| formula | symmetry | case | method | remark | result |
|---|---|---|---|---|---|
| adsorbed Ni(PF₃)₃ on NiSi(111) (mixed Ni/Si termination, 13.0 Si/nm² preadsorbed) | - | 1.54 nm² cell | rev-vdW-DF2 | the search may have missed a lower arrangement of the layer | d(Ni_ads–Si_surf), shortest 2.41 Å; d_max(Ni-P) within the adsorbate 2.12 Å; adsorbate F–P bond length 1.58 Å |
| amorphous InGaZnO4 | - | O atom (bonded to 2 Ga and 1 Zn; 3.44 Å from the defect) at an O vacancy (charge +2; the missing O was bonded to 2 Ga and 1 Zn; nearest metals Ga at 2.3 Å, Zn at 2.6 Å, Ga at 3.0 Å, Ga at 3.4 Å and Zn at 3.4 Å) | HSE06 on r2SCAN geometries | such values missed their lab check; a learned potential made the glass | ¹⁷O quadrupole coupling C_Q (eQV_zz/h) 6.24 MHz |
| gas-phase dissociative ionization e⁻ + SiMe2(iPr) → SiMe(iPr) + CH3⁺ + 2 e⁻ | - | - | CCSD(T)//ωB97X-D3(BJ) | not checked against measurements | E_th (thermochemical, 0 K) 12.48 eV |
| α-Al₂O₃ | R3̄c | vacant Al site, charge 0, spin 3/2, about C3 symmetry, nucleus: Al with 6 O at 1.82 to 1.98 Å, 1.93 Å from the atom with the most spin, mean of 3 alike | DFT-HSE06 | the ground state is unsure | ²⁷Al C_Q 3.12 MHz; nuclear quadrupole coupling asymmetry η 0.64; ∫(ρ↑ − ρ↓) dV over the atom's Voronoi cell -0.006 electrons; s contribution to the site's PAW-sphere spin magnetisation -0.003 electrons; integrated p spin density inside the atomic PAW sphere -0.004 electrons |
| amorphous In-Ga-Zn oxide (In:Ga:Zn = 1:1:2) | - | metal with a share of the trapped electrons at an O vacancy holding one H (charge -1; with two electrons trapped on metals) | DFT-r2SCAN | such values missed their lab check, which had only other elements; a learned potential made the glass; most sites may ionize in a larger cell; most sites include a lasting rearrangement of the glass; most sites are probably less stable than at charge +1 | ¹¹⁵In C_Q magnitude (mean of 14 In sites) 284 MHz; ¹¹⁵In nuclear quadrupole coupling constant C_Q (absolute value, minimum over 14 indium sites) 135 MHz; highest absolute value of C_Q(¹¹⁵In) across 14 sites occupied by indium 459 MHz; 1σ dispersion in the magnitude of C_Q (e²qQ/h) for ¹¹⁵In over 14 indium sites 102 MHz; ¹¹⁵In NMR quadrupolar coupling magnitude abs(C_Q), averaged over the 3 sites with 3 In–O bonds each 345 MHz; ¹¹⁵In NMR quadrupolar coupling magnitude abs(C_Q), averaged over the 9 sites with 4 In–O bonds each 296 MHz |
| Ru | P6₃/mmc | under a constant hydrostatic tension of 2 GPa, in shear on (0001) along [1-100], other stresses relaxed, stress and strain counted from the hydrostatic state | DFT-r2SCAN | not checked against measurements | theoretical strength in shear τ_th (first local maximum of the Cauchy stress) 17.4 GPa; shear strain (engineering) at peak stress 12.2 % |
| Si | - | defect pair of substitutional Ga and substitutional B, in its lowest form at each charge | DFT-r2SCAN | - | Ω_rel for q = -1 with E_F at the valence-band maximum -13.7 Å³; relaxation volume of the defect with charge -1, electron chemical potential at the CBM -10.9 Å³; formation energy shift per percent of tensile biaxial (001) strain, q = -1, at E_F = E_V 105 meV/%; dE_f/dε for uniaxial stress ∥ [110] (ε > 0 in tension, q = -1, E_F = E_VBM, min. over orientations) 29 meV/%; max ∂E_form/∂ε for [110] uniaxial stress, tension positive, maximum taken over orientations, charge state q = -1, ε_F = VBM 69 meV/% |
| baddeleyite-type HfO₂ | - | defect pair of a vacant O site and a F substitutional on O, in its lowest form at each charge | DFT-r2SCAN | the pair may not be bound; its two charges lie on unlike sites or axes; not checked against measurements | ε(2+/+) − E_v 3.04 eV; dε(+2/+1)/dP, referenced to the VBM 1 meV/GPa; rate of change with pressure of E_C − E_T for the (+2/+1) level 5 meV/GPa |
| a single Mo adatom on Cu(111) with Ti in a quarter of its top layer | - | - | transition-state theory on RPBE with r2SCAN+rVV10's prefactor | not checked against measurements; the added element's arrangement is assumed | site-to-site jump frequency per path along the easiest direction at 25 °C 3.5e+06 s⁻¹; site-to-site jump frequency per path along the easiest direction at 100 °C 6.2e+07 s⁻¹; site-to-site jump frequency per path along the easiest direction at 250 °C 1.6e+09 s⁻¹; site-to-site jump frequency per path along the easiest direction at 400 °C 1e+10 s⁻¹ |
| antipolar orthorhombic (Pbca) Hf0.5Zr0.5O2 with Er on 6.25% of the cation sites and compensating vacancies on 1.56% of the O sites | - | stress-free, one quasi-random Hf15Zr15Er2O63 cell | r2SCAN+rVV10 | not checked against measurements; 4f levels left out | computed band-gap energy (counting any defect levels) 3.9 eV |
| D513 Cu2Al3(11-20) with one adsorbed O atom per cell | - | 142 Å² surface cell | LAK + Boltzmann transport | the same calculation in r2SCAN missed its lab check on pure metals; a wider cell would probably scatter more | 1 − p, with p the Fuchs specularity parameter (0 for specular reflection) 0.461; Δρ·d per surface, thick-film limit, averaged over current directions 13.11 μΩ cm nm; surface-scattering contribution to the resistivity–thickness product per surface, thick-film limit, current along [0001] 17.17 μΩ cm nm; surface-scattering contribution to the resistivity–thickness product per surface, thick-film limit, current along [11̄00] 8.97 μΩ cm nm; cross section for diffuse scattering per defect 19.5 Å²; increase in ρt over the clean surface, normalized to 1 defect per nm² 5.54 μΩ cm nm |
| iPrOH adsorbed on amorphous SiO2 with 2.1 OSiMe3 and 2.1 OH per nm² | - | coverage 0.69 per nm², intact | r2SCAN+rVV10 | not checked against measurements; distant slab atoms move, so it may depend on the cell's size; one small patch, and a learned potential made the glass; the surface is metastable, as it has a lower form | E_slab+ads − E_slab − E_ads,free -0.85 eV |
| B-doped silica glass with B/Si = 4/15 (simulated as Si₃₀B₈O₇₂) | - | reaction Si-O + H2O → Si-OH + H-O of one molecule with one Si-O bond, at one 1.63 Å bond picked for a low transition state and for a low product, with the attacked Si bonded to 4 O, and the leaving O to 1 B and 1 Si at an angle of 137° to the bond | r2SCAN+rVV10 | barely checked against measurements; the glass is a bond-switching model; probably about 0.2 eV too low, to judge by coupled cluster on molecules | saddle-point energy (isolated molecule + pristine glass taken as zero) 0.34 eV; activation barrier ΔE‡ referenced to the molecule's most stable precursor state at the bond 0.57 eV |
| *AlI₃ + *CuI → *AlI₄ + *Cu on Al-terminated θ-phase CuAl₂(001) | - | - | harmonic transition-state theory on RPBE//rev-vdW-DF2 | an adsorbate has partly split; the surface itself rearranges; further bonds break past the saddle | log10(k_rev/s⁻¹) at 300 °C, per site at unit coverages 8.3 |
| monoclinic ZrO₂ | P2₁/c | C substitutional on O, charge -1, spin 1/2, on the O site with 4 Zr at a mean 2.21 Å, about C1 symmetry, nucleus: Zr with 6 O at 2.05 to 2.31 Å and 1 C at 2.28 Å, 2.28 Å from the atom with the most spin | DFT-HSE06 | this charge is never the stable one; the isotropic part is numerically unsure by about 3 MHz; the isotropic part lacks core polarization | isotropic ⁹¹Zr HFCC -86.5 MHz |
| aqueous reaction Si(NH₂)₃-NHSi(NH₂)₃ + HF₂⁻ (Si–N scission, SiN_x cluster model) | - | 3 further explicit waters, etchant at 1 mol/L, associative path | ωB97M-V/C-PCM//B3LYP-D4 | this method missed its lab check; the change with temperature is unreliable; probably overstates the barrier, as another protonated group would leave first; ωB97M-V's Si-N barriers are far below those from measured etch rates | log10 k (Eyring, per bond, k in s⁻¹, 80 °C, 1 M etchant) 4.4 |
| gas-phase reaction YCp2(NEt2) → YCp2 + NEt2 | - | - | CCSD(T)//PBE0-D3(BJ) | not checked against measurements; the program warned about an electronic state | bond dissociation enthalpy, ΔH_298 355.9 kJ/mol |
| lithium–magnesium neutral-atom pair in isolation | - | lowest electronic state found, relative to the separate atoms | scalar-relativistic PBE0 | not checked against measurements | interaction energy ΔE_int at 2 Å 1.246 eV; interaction energy ΔE_int at 2.2 Å 0.543 eV; interaction energy ΔE_int at 2.4 Å 0.118 eV; interaction energy ΔE_int at 2.6 Å -0.118 eV |
| reaction Mo(CH₂CHCH₂)* + H* → Mo* + CH₃CHCH₂* on Mo(111) | - | - | optB88-vdW//rev-vdW-DF2 | the same calculation in rev-vdW-DF2 missed its lab check; the saddle is only one stage's, and another may be higher; DFT didn't follow the whole path; the saddle is mainly another motion than the bond's breaking | activation energy relative to the separately adsorbed reactants 1.19 eV |
| SiO₂/4H-SiC(11̄00) stack | - | Si atom (bonded to 3 O at 1.62 to 1.63 Å and 1 C at 1.87 Å; 0.5 Å into the amorphous SiO2 from the interface) in a stack | r2SCAN ΔSCF on HSE06 geometries | atoms' shifts narrowly missed their lab check; one small model of the interface; the frozen core made Si's shifts 12% too large in test molecules; includes this model's interface dipole | ΔBE(Si 2p) vs. the 4H-SiC interior mean 1.67 eV |
| gas-phase negative ion formation via e⁻ + BH₂(SiH₃) → BH(SiH₃) + H⁻ | - | - | PBE0-D3(BJ)//ωB97X-D3(BJ) | not checked against measurements | E_th (thermochemical, 0 K) 3.56 eV |
| formation of the F⁺ fragment ion from gaseous TaF₄(NCO)⁺ by neutral loss of TaF₃(NCO) | - | - | ωB97M-V//ωB97X-D3(BJ) | not checked against measurements | 0 K dissociation energy 12.47 eV |
| halite-structured Al₀.₆₇Sc₀.₃₃N with a cation-site Ca occupancy of 6.25% and compensating nitrogen vacancies making up 2.08% of the N sublattice | - | stress-free, one quasi-random Al29Sc16Ca3N47 cell | DFT-PBEsol | the same calculation in r2SCAN+rVV10 missed its lab check | energy relative to the wurtzite-type (B4) structure 29.8 meV per formula unit |
| an isolated pair of neutral Xe and Cs atoms | - | lowest electronic state found, classical scattering by the repulsive part of the potential, by centre-of-mass energy | scalar-relativistic Hartree-Fock | not checked against measurements | σ_MT(E = 100 eV) 7.35 Å²; σ_MT(E = 300 eV) 4.27 Å²; σ_MT(E = 1000 eV) 2.25 Å²; σ_MT(E = 3000 eV) 1.17 Å² |
| the gas-phase reaction Hf(CH3O)(MeCp)2(CH3) + C6H5OH → Hf(OC6H5)(CH3O)(MeCp)2 + CH4 | - | second reactant: a molecular model of a phenolic hydroxyl; surface modeled: an oxidised carbon mask, or a resist | ωB97X-D3(BJ) | - | r(Hf–C) of the reacting bond in the first reactant 2.27 Å; Hf–C Mayer bond order in the first reactant (reacting bond) 1.07; Hirshfeld partial charge on the Hf atom of the first reactant 0.56 e; separation between the H and O atoms of the second reactant's reacting bond 0.96 Å; second-reactant Mayer bond order for the H–O bond that undergoes reaction 0.96 |
| AlCl3 adsorbed on Ge(110), with one H on each top Ge atom | - | coverage 0.74 per nm², intact | HSE06-D3//r2SCAN+rVV10 | not checked against measurements | adsorption energy using one-half the total energy of free Al₂Cl₆ as the zero -0.20 eV |
| TiN(100) (clean surface) | - | reaction Ru(tmm)(CO)3 → Ru(tmm)(CO)2* + CO* (Ru(tmm)(CO)3 = tricarbonyl(trimethylenemethane)ruthenium) at a full inhibitor layer of butanethiol (bound by BuSH → C4H9S* + ½ H2; 5.6 per nm²), 1.78 nm² cell | rev-vdW-DF2//r2SCAN+rVV10 | not checked against measurements; from a constrained structure, not a true saddle; the inhibitors move aside, over an unknown barrier; the reference layer relaxed to a lower form | transition-state energy relative to the separated reactants 5.76 eV; transition-state destabilization by the inhibitor (positive if raised), inhibited minus uninhibited surface at their respective best sites 6.06 eV |
| the gas-phase dissociation Mn2(CO)10 → Mn(CO)5 + Mn(CO)5 | - | - | PBE0-D3(BJ)//ωB97X-D3(BJ) | not checked against measurements | BDE at 0 K 1.62 eV |
| tetragonal (P42/nmc) HfO2 with Y on 6.25% of the cation sites, Gd on 6.25% of the cation sites and compensating vacancies on 3.12% of the O sites | - | stress-free, one quasi-random Hf28Y2Gd2O62 cell | r2SCAN+rVV10 | not checked against measurements; the tetragonal cell is distorted, and is tetragonal only on average | average ion-clamped dielectric constant ε_∞ 4.65 |
| the aqueous cleavage of the B-F bond of [B(OH)F2-F]⁻ by water | - | 3 further explicit waters, in pure water, dissociative path | r2SCAN-D4/SMD//B3LYP-D4 | this method missed its lab check; rough, as its top isn't a saddle | ΔG‡ at 25 °C (maximum rise in G from the reactants or any prior minimum) 81.0 kJ/mol; per-bond log10 TST rate (rate in s⁻¹) in water alone at T = 25 °C -1.4 |
| amorphous In-Ga-Zn oxide (In:Ga:Zn = 1:1:4) | - | O atom (bonded to 1 Ga and 2 Zn; 3.49 Å from the defect) at interstitial H (charge +1; as a hydroxyl; nearest metals Zn at 2.3 Å, Zn at 2.4 Å, Zn at 2.5 Å, Zn at 2.6 Å and In at 2.7 Å) | HSE06 on r2SCAN geometries | such values missed their lab check; a learned potential made the glass | ¹⁷O quadrupole coupling C_Q (eQV_zz/h) 5.46 MHz |
| N₂ interstitial in amorphous In-Ga oxide with a cation ratio of In:Ga = 2:1 | - | charge 0, as an N2 molecule, with N bonded to no metal, and N bonded to no metal | DFT-r2SCAN | a learned potential made the glass | N–N bond length 1.098 Å; wavenumber of the highest harmonic normal mode of the defect in a frozen host 2323 cm^-1; Bader charge averaged over those N atoms -0.08 e |